VASP (PBEsol with hybrid band edges) predicts that Zn-doped GaSb (10^20.25 cm⁻³) grown at 700 °C with an anion share of 1 (remark: in holes, at the solubility limit) has a log10 of the maximum achievable doping in cm⁻³ of 20.49.